HSE06 hybrid DFT gives NaBiNiTeO₆ (R3) a largest local moment of 1.72 μB, a saturation magnetic polarisation Js of 0.00 T and an E(lowest non-FM order) − E(FM) of -8 meV per magnetic atom.

r²SCAN+rVV10 predicts that Ti2VW (Fm-3m) has a largest local moment of 1.95 μB, a saturation magnetic polarisation Js of 0.54 T, an absolute DOS spin polarization at EF of 1 % and an E(lowest non-FM order) − E(FM) of 69 meV per magnetic atom.

r²SCAN+rVV10 gives TlGd₄Al₃Nb₂O₁₆ (P2₁/c) (remark: the magnetic order is undecided) a largest local moment of 6.86 μB, a saturation magnetic polarisation Js of 0.00 T and an E(lowest non-FM order) − E(FM) of -2 meV per magnetic atom.

r2SCAN meta-GGA predicts that Ba₅Ru₄O₁₅ (R3̄m) has a largest local moment of 1.35 μB, a saturation magnetic polarisation Js of 0.00 T and an E(lowest non-FM order) − E(FM) of -153 meV per magnetic atom.